First-principles data

## one W-for-Si substitution 0.4 Å deep in NbSi2(10-12) with Si termination
r2SCAN+rVV10 on rescaled rev-vdW-DF2 geometries results
remark: the same calculation in rev-vdW-DF2 missed its lab check on pure metals
substitution energy (W taken from solid W, Si returned to solid Si): 2.91 eV
segregation energy (from the like site 4.1 Å deep, negative if this site is favored): 0.38 eV

## germanium incorporated at one Si lattice site 3.1 Å beneath the Si-terminated (111) surface of TiSi2 (C54), axis convention a < b < c
rev-vdW-DF2 results
remark: this method missed its lab check on pure metals; the clean surface is partly reconstructed
substitution energy (Ge taken from solid Ge, Si returned to solid Si): 0.29 eV
segregation energy (from the like site 4.4 Å deep, negative if this site is favored): -0.01 eV

## F-doped Al(111) (one substitutional dopant, site 4.7 Å below the surface), off-site relaxation of F
rev-vdW-DF2 results
remark: this method missed its lab check on pure metals
substitution energy (F taken from gaseous HF minus ½ H2, Al returned to solid Al): 0.03 eV

## Cu in place of one Ni atom 0.2 Å below the Al/Ni-terminated NiAl(110) surface
r2SCAN+rVV10 on rescaled rev-vdW-DF2 geometries results
remark: the same calculation in rev-vdW-DF2 missed its lab check on pure metals
substitution energy (Cu taken from solid Cu, Ni returned to ferromagnetic solid Ni): 0.43 eV
segregation energy (from the like site 4.2 Å deep, negative if this site is favored): -0.39 eV

## Ge-doped Ru(10-10) (one substitutional dopant, site 4.6 Å below the surface)
r2SCAN+rVV10 on rescaled rev-vdW-DF2 geometries results
remark: the same calculation in rev-vdW-DF2 missed its lab check on pure metals
substitution energy (Ge taken from solid Ge, Ru returned to solid Ru): 0.25 eV

## one P-for-Si substitution 0.4 Å deep in TaSi2(10-12) with Si termination
BEEF-vdW on rescaled rev-vdW-DF2 geometries results
remark: the same calculation in rev-vdW-DF2 missed its lab check on pure metals
substitution energy (P taken from gaseous PH3 minus 3/2 H2, Si returned to solid Si): -0.98 eV
segregation energy (from the like site 4.2 Å deep, negative if this site is favored): -0.77 eV

## antisite silicon on the nickel sublattice of NiSi at 3.3 Å depth from the Ni/Si-terminated (010) surface, crystal axes b, a, c in order of increasing length
BEEF-vdW on rescaled rev-vdW-DF2 geometries results
remark: the same calculation in rev-vdW-DF2 missed its lab check on pure metals
substitution energy (Si taken from solid Si, Ni returned to ferromagnetic solid Ni): 2.42 eV
segregation energy (from the like site 5.0 Å deep, negative if this site is favored): -0.06 eV

## Ta substituting for one Si atom at a depth of 3.0 Å in Co/Si-terminated CoSi(100)
r2SCAN+rVV10 on rescaled rev-vdW-DF2 geometries results
remark: the same calculation in rev-vdW-DF2 missed its lab check on pure metals; the slab may have a lower magnetic state; the clean slab may be magnetic
substitution energy (Ta taken from solid Ta, Si returned to solid Si): 1.38 eV

## O in place of one Rh atom 0.2 Å below the Al/Rh-terminated RhAl(110) surface, O relaxes off the site
RPBE on rescaled rev-vdW-DF2 geometries results
remark: the same calculation in rev-vdW-DF2 missed its lab check on pure metals; metastable, as the impurity lies lower away from the site
substitution energy (O taken from gaseous H2O minus H2, Rh returned to solid Rh): 2.10 eV

## Ir-doped W(110) (one substitutional dopant, site 4.4 Å below the surface)
r2SCAN+rVV10 on rescaled rev-vdW-DF2 geometries results
remark: the same calculation in rev-vdW-DF2 missed its lab check on pure metals
substitution energy (Ir taken from solid Ir, W returned to solid W): 0.77 eV

## substitutional F at the Ti site 4.0 Å below the Al-terminated Al3Ti(110) surface, off-site relaxation of F
RPBE on rescaled rev-vdW-DF2 geometries results
remark: the same calculation in rev-vdW-DF2 missed its lab check on pure metals
substitution energy (F taken from gaseous HF minus ½ H2, Ti returned to solid Ti): 1.95 eV

## S-substituted CoAl(110) (one Al replaced in the terminating Al/Co plane)
rev-vdW-DF2 results
remark: this method missed its lab check on pure metals
substitution energy (S taken from gaseous H2S minus H2, Al returned to solid Al): 0.10 eV
segregation energy (from the like site 4.1 Å deep, negative if this site is favored): -2.07 eV

## C in place of one Mo atom 4.4 Å below the Mo(110) surface, C relaxes off the site
r2SCAN+rVV10 on rescaled rev-vdW-DF2 geometries results
remark: the same calculation in rev-vdW-DF2 missed its lab check on pure metals
substitution energy (C taken from gaseous CH4 minus 2 H2, Mo returned to solid Mo): 4.13 eV

## S-doped Pd(111) (one substitutional dopant, site 4.5 Å below the surface)
rev-vdW-DF2 results
remark: this method missed its lab check on pure metals
substitution energy (S taken from gaseous H2S minus H2, Pd returned to solid Pd): -0.07 eV

## Ta-site Al in amorphous Ta4N, mean value over the sites sampled
DFT (r2SCAN) results
remark: not checked against measurements; a learned potential made the glass
substitution energy (against bulk Al and bulk Ta): 0.12 eV

## substitutional Mo at the Al site 4.4 Å below the Al/Ir-terminated IrAl(110) surface
rev-vdW-DF2 results
remark: this method missed its lab check on pure metals
substitution energy (Mo taken from solid Mo, Al returned to solid Al): 3.41 eV